- layered hexagonal (held flat) AlN with Li on 8.33% of the cation sites and P on 8.33% of the cation sites, stress-free, one quasi-random Al40Li4P4N48 cell: DFT-PBEsol (remark: not checked against measurements) a-axis lattice parameter 3.299 Å, c-axis lattice constant 4.112 Å
- sulfur-substituted Zn0.67Mg0.33O in the layered hexagonal structure held planar, with 2.08% of anion sites occupied by S, fully relaxed, single Zn32Mg16O47S SQS: DFT-r2SCAN (remark: not checked against measurements) a-axis lattice parameter 3.455 Å, c-axis lattice constant 4.395 Å
- polar orthorhombic Hf0.5Zr0.5O2 (space group Pca2_1) with 12.5% of the cations replaced by Ta and 6.25% of the anions replaced by N, fully relaxed, single Hf14Zr14Ta4O60N4 SQS: DFT-r2SCAN (remark: not checked against measurements) a-axis lattice parameter 5.254 Å, cell parameter b 5.030 Å, c-axis lattice constant 5.070 Å
- a (100) superlattice of anatase TiO2 and SnO2, 3 and 1 cation planes in turn, stress-free, space group Pmma, the ideal anatase cell's axes: DFT-PBEsol (remark: not checked against measurements) cell length a 3.785 Å, unit-cell edge length b 3.854 Å, c lattice parameter 9.845 Å, V per formula unit 35.90 Å^3
- layered hexagonal (held flat) GaN with Ca on 16.7% of the cation sites and Si on 16.7% of the cation sites, clamped to the wurtzite phase's (0001) plane at 0% biaxial strain, one quasi-random Ga32Ca8Si8N48 cell: DFT-r2SCAN (remark: not checked against measurements) a-axis lattice parameter 3.241 Å, c-axis lattice constant 5.199 Å
- vacancy-compensated layered hexagonal Zn0.67Mg0.33O (buckling fixed at zero, 8.33 cation% Na, 4.17% of O sites vacant), fully relaxed, single Zn28Mg16Na4O46 SQS: DFT-r2SCAN (remark: not checked against measurements) a-axis lattice parameter 3.485 Å, c-axis lattice constant 4.352 Å
- 16-formula-unit anatase TiO2 cell containing 1 substitutional In_Ti and 1 interstitial Li_i, lowest-energy configuration found, zero stress, space group P1, axes of the ideal anatase cell with a ≤ b: DFT-PBEsol (remark: not checked against measurements; functionals give different space groups) cell length a 3.795 Å, unit-cell edge length b 3.811 Å, c lattice parameter 9.606 Å, V per formula unit 34.74 Å^3
- Ga1 Pt1 Zr1 [P-62m]: RPBE (remark: the lattice has imaginary phonons at 295 K in one or more functionals) a-axis length 7.231 Å, c lattice constant 3.6249 Å
- RP-phase Sr4Ti3O10, (001) film clamped to the lattice of LaNiO3, space group Cmce, the ideal Ruddlesden-Popper cell's axes a ≤ b: DFT (LDA) (remark: not checked against measurements; the Ruddlesden-Popper cell can't hold tilts that may lower it) cell length a 3.759 Å, unit-cell edge length b 3.759 Å, c lattice parameter 28.349 Å, V per formula unit 200.26 Å^3, mean metal–anion–metal bridging angle between octahedra 168.8 °
- layered hexagonal (held flat) AlN with Mg on 25% of the cation sites and Zr on 25% of the cation sites, with the dopants confined to every second basal plane, σ = 0, Al24Mg12Zr12N48 supercell: DFT-r2SCAN (remark: not checked against measurements) a-axis lattice parameter 3.503 Å, c-axis lattice constant 4.395 Å
- polar orthorhombic (Pca21) Hf0.75Zr0.25O2 with Gd on 6.25% of the cation sites and compensating vacancies on 1.56% of the O sites, fully relaxed, single Hf23Zr7Gd2O63 SQS: r²SCAN+rVV10 (remark: not checked against measurements) a-axis lattice parameter 5.260 Å, cell parameter b 5.046 Å, c-axis lattice constant 5.085 Å
- cubic zinc-blende Zn0.67Mg0.33O with Ce substituted on 4.17% of the cation sites and 4.17% of the cation sites left vacant for charge compensation, fully relaxed, single Zn28Mg16Ce2O48 SQS: DFT-PBEsol (remark: not checked against measurements) a-axis lattice parameter 4.570 Å
- layered hexagonal (held flat) GaN with Ca on 8.33% of the cation sites and Si on 8.33% of the cation sites, clamped to the wurtzite phase's (0001) plane at -2% biaxial strain, one quasi-random Ga40Ca4Si4N48 cell: DFT (LDA) (remark: not checked against measurements) a-axis lattice parameter 3.113 Å, c-axis lattice constant 5.471 Å
- NaCl-type GaN with 4.17% Ca and 4.17% Ge substitution on the cation sublattice, fully relaxed, single Ga44Ca2Ge2N48 SQS: DFT-r2SCAN (remark: not checked against measurements) a-axis lattice parameter 4.248 Å
- zinc blende AlN with Ga on 16.7% of the cation sites and Y on 16.7% of the cation sites, stress-free, one quasi-random Al32Ga8Y8N48 cell: DFT-PBEsol (remark: not checked against measurements) a-axis lattice parameter 4.533 Å
- perovskite (BaTiO3)_8 cell with 1 H inserted interstitially and In occupying 1 of the Ti positions, stress-free P1 cell, most stable ordering found, pseudocubic frame with a ≤ b ≤ c: DFT (LDA) (remark: not checked against measurements) cell length a 3.958 Å, unit-cell edge length b 3.995 Å, c lattice parameter 4.024 Å, V per formula unit 63.62 Å^3, mean metal–anion–metal bridging angle between octahedra 173.4 °, maximum deviation from 90° of the angles between lattice vectors 0.4 °
- Sc-substituted Zn0.67Mg0.33O in the rocksalt structure (cation-site occupancy: 8.33% Sc, 4.17% compensating vacancies), fully relaxed, single Zn26Mg16Sc4O48 SQS: DFT-PBEsol (remark: not checked against measurements) a-axis lattice parameter 4.261 Å
- wurtzite ZnS with Mg on 50% of the cation sites, stress-free, one quasi-random Zn24Mg24S48 cell: r²SCAN+rVV10 (remark: not checked against measurements) a-axis lattice parameter 3.902 Å, c-axis lattice constant 6.341 Å
- NaCl-type ZnO with 4.17% Na and 4.17% In substitution on the cation sublattice, fully relaxed, single Zn44Na2In2O48 SQS: r²SCAN+rVV10 (remark: not checked against measurements) a-axis lattice parameter 4.280 Å
- TiO2 (anatase, 16 f.u.) with Ti partially replaced by 1 Zn and 2 Sb, lowest-energy configuration found, zero stress, space group C2, axes of the ideal anatase cell with a ≤ b: DFT-PBEsol (remark: not checked against measurements) cell length a 3.797 Å, unit-cell edge length b 3.797 Å, c lattice parameter 9.684 Å, V per formula unit 34.90 Å^3